gaseous VCl3(SMe) (name: trichloro(methanethiolato)vanadium) was studied in ωB97M-V//ωB97X-D3(BJ) (remark: not checked against measurements; far from the other functionals), where its adiabatic electron affinity E_ea equals 3.70 eV. polar orthorhombic (Pca21) Hf0.5Zr0.5O2 with Yb on 18.8% of the cation sites and compensating vacancies on 4.69% of the O sites (stress-free, one quasi-random Hf13Zr13Yb6O61 cell, single domain, axis 1 the long one and 3 along the polarization as counted from fluorite) was studied in LDA (remark: not checked against measurements; the polar phase is strongly distorted), where its d33 equals -2.1 pm/V, its d31 equals 6.1 pm/V, its d32 equals -3.0 pm/V, its d15 equals 5.5 pm/V, its d24 equals 14.4 pm/V and its effective d33,f of a film clamped by its substrate, along c equals -1.17 pm/V.